DFT results

compound & symmetry & case & functional & remark & result \\
\hline
F-exchanged OH,H-co-terminated Ge(100)-(2×1) (one OH and one H per dimer, every OH on the same side of the row) with 1.6 OH per nm² converted to F & - & 1.28 nm² supercell & r²SCAN+rVV10 & this method missed its lab check on level shifts & surface-modification-induced change in vacuum level relative to the electrostatic potential at the slab center 0.53 eV \\
elementary step NH$_3$* → NH$_2$* + H* on CO-covered Rh(111) with 9.9 preadsorbed CO per nm² & - & supercell area of 1.01 nm² & RPBE//rev-vdW-DF2 & not checked against measurements & reaction energy with each species adsorbed separately 1.10 eV \\
amorphous oxide with a metal composition of In:Ga:Zn = 3:2:1 & - & Zn atom (bonded to 4 O; 2.69 Å from the defect) at an O vacancy (charge +2; the missing O was bonded to 1 In, 1 Ga and 1 Zn; nearest metals In at 2.2 Å, Ga at 2.5 Å, Zn at 2.7 Å, Zn at 2.7 Å and In at 3.5 Å) & LAK on r²SCAN geometries & such values missed their lab check; a learned potential made the glass & ⁶⁷Zn quadrupole coupling constant (C_Q) -18.0 MHz \\
monoclinic HfO2 & P21/c & Mg on Hf's site next to Zr on Hf's site, charge -1, spin 1/2, about C1 symmetry, nucleus: Zr with 7 O at 1.97 to 2.32 Å, part of the defect, 4.33 Å from the atom with the most spin & HSE06 hybrid DFT & this charge is never the stable one; the isotropic part is numerically unsure by about 3 MHz; the isotropic part lacks core polarization & ⁹¹Zr principal hyperfine coupling constant of smallest magnitude -0.30 MHz; ⁹¹Zr principal hyperfine coupling constant of intermediate magnitude -0.44 MHz; A(⁹¹Zr) principal value (largest in magnitude) -0.82 MHz \\
beta-gallium oxide & C2/m & Ca$_{\mathrm{Ga}}$, charge +1, spin 1, on the Ga site with 6 O at a mean 2.00 Å, about C1 symmetry, nucleus: Ga with 4 O at 1.81 to 1.91 Å, 1.91 Å from the atom with the most spin & PBEsol on HSE06 geometries & the isotropic part lacks core polarization & ⁶⁹Ga isotropic hyperfine coupling -29.6 MHz; b(⁶⁹Ga) (axial hf term, A∥ = a + 2b) 0.79 MHz \\
O at an interstitial site in amorphous In-Ga-Zn oxide (In:Ga:Zn = 2:1:3 at. ratio) & - & at a site where it rests at charge 0 as a peroxide ion, with O bonded to Zn at 1.95 Å, Zn at 2.13 Å, In at 2.24 Å, and O bonded to Zn at 2.02 Å, Ga at 2.16 Å, Zn at 2.47 Å & r2SCAN meta-GGA & a learned potential made the glass; not checked against measurements, and a related check on crystals missed; a single hole may be bound too weakly; one site in one model; a lower form of another sort isn't counted & (−/0) charge transition level below the CBM 0.26 eV; (2−/−) charge transition level below the CBM 1.06 eV; (−/0) charge transition level above the VBM 0.85 eV; (2−/−) charge transition level above the VBM 0.04 eV \\
a-InGaO (In:Ga = 2:1) & - & O atom (bonded to 3 In and 1 Ga at 2.00 to 2.24 Å) (the lower in coupling of 2 such), non-defective cell, melt-quench realization 3 & r2SCAN meta-GGA & such values missed their lab check; a learned potential made the glass & C_Q (e²qQ/h) of ¹⁷O -1.90 MHz; η (EFG) 0.23 \\
antiparallel bilayer of H-WTe2 on PtS2 sliding from AbC AcA to AbC BaB stacking & - & atomic planes listed from the bottom, A/B/C for anions, layers strained to share one in-plane unit cell & DFT-LDA & not checked against measurements; the LDA lacks long-range dispersion & interlayer binding energy (in AbC AcA stacking) 16.56 meV/Å² \\
amorphous SiO$_2$ capped with amorphous Hf$_{0.5}$Zr$_{0.5}$O$_2$ & - & O atom (bonded to 1 Zr at 1.90 Å and 1 Hf at 1.96 Å with an angle of 155°; 3.6 Å from the defect's centre; 1.3 Å into the amorphous Hf0.5Zr0.5O2 from the interface) at an O vacancy (charge 0; 2.7 Å into the amorphous Hf0.5Zr0.5O2 from the interface) in a stack & PBEsol ΔSCF on HSE06 geometries & atoms' shifts narrowly missed their lab check; one small model of the interface & ΔE$_B$(O 1s) referenced to the average line position inside the a-Hf$_{0.5}$Zr$_{0.5}$O$_2$ layer without the defect -0.25 eV; ΔE$_{init}$(O 1s) relative to the mean binding energy inside defect-free a-Hf$_{0.5}$Zr$_{0.5}$O$_2$ -0.38 eV; final-state contribution to the O 1s core-level shift relative to the mean line inside defect-free amorphous Hf$_{0.5}$Zr$_{0.5}$O$_2$ 0.13 eV \\
lone Fe adatom on stepped Pt(111) at the B step (triangular microfacet) & - & - & transition-state theory on PBEsol & the same calculation in r2SCAN+rVV10 missed its lab check on barriers & terrace hopping rate per path at 25 °C 2.4e+08 s⁻¹; terrace hopping rate per path at 100 °C 1.7e+09 s⁻¹; terrace hopping rate per path at 250 °C 1.5e+10 s⁻¹; terrace hopping rate per path at 400 °C 4.9e+10 s⁻¹ \\
cubic NbC (niobium carbide) & Fm-3m & N$_{\mathrm{i}}$, 1 bar N$_2$ atmosphere, in the absence of compound formation & r²SCAN+rVV10 on rescaled r²SCAN geometries & not checked against measurements; the defect's cell may have distorted, which slightly raises its energy & base-10 logarithm of the solid solubility of nitrogen at 100 °C in atoms per matrix atom -51.8; base-10 logarithm of the solid solubility of nitrogen at 400 °C in atoms per matrix atom -30.1; base-10 logarithm of the solid solubility of nitrogen at 800 °C in atoms per matrix atom -20.0 \\
rhombohedral BaTiO3 & R3m & interstitial Li & HSE06 hybrid DFT & a lower state may be missing; not converged with the cell's size; this method missed its lab check on levels & ZPL (h⁺ capture at q = 0) 3.68 eV; relaxation energy for hole capture in charge state 0 0.94 eV; mean phonon energy of the q → q + 1 hole-capture transition with q = 0 79 meV; Huang–Rhys factor (lower bound) for hole capture in the 0 charge state 11.8; classical barrier for nonradiative hole capture in charge state 0 2.01 eV; peak photon energy emitted if hole capture by the 0 charge state is radiative 2.75 eV \\
hexagonal gallium nitride & - & (Li$_{\mathrm{i}}$ + Mn$_{\mathrm{Ga}}$) complex, charge 0, spin 5/2, about Cs symmetry, nucleus: Li with 3 N at 1.94 to 1.99 Å, 1 Mn at 2.31 Å and 5 Ga at 2.33 to 2.45 Å, part of the defect, 2.31 Å from the atom with the most spin & PBEsol on HSE06 geometries & - & a$_{iso}$(⁷Li) 2.81 MHz; ⁷Li dipolar hyperfine coupling T (A∥ = a$_{iso}$ + 2T) 2.29 MHz; C$_Q$(⁷Li) -0.13 MHz; spin density integrated over the atom's Voronoi cell 0.045 electrons \\
ordered Hf$_{0.5}$Zr$_{0.5}$O$_2$ & Pc & Fe$_{\mathrm{Hf}}$, total magnetic moment 5 μB for q = -1 and 4 μB for q = -2 & DD-r²SCAN & such values missed their lab check & emission linewidth at 0 K for electron capture by the -1 charge state 0.56 eV \\
an O vacancy with added N near the interface of amorphous SiO2 on amorphous InGaZnO4 & - & 2.2 Å into the amorphous InGaZnO4 from interface 2 & r2SCAN meta-GGA & one site in one model; the defect moves or rebonds away from this site; an unsure charge correction; a lower structure may be missing; includes a wider rearrangement of the stack; not checked against measurements & binding energy of N relative to a free N atom (positive if bound), charge state +2 before and after binding 2.37 eV \\
c-boron nitride & - & Fe$_{\mathrm{B}}$, charge -1, spin 2, about D2d symmetry, nucleus: N with 4 B at 1.54 to 1.57 Å, 3.98 Å from the atom with the most spin, mean of 4 alike & r²SCAN on HSE06 geometries & in a test radical the isotropic part was over 25% off the all-electron value & ¹⁴N Fermi contact hyperfine constant 1.30 MHz; axial part b of the ¹⁴N hyperfine interaction (A∥ = a$_{iso}$ + 2b) 0.21 MHz \\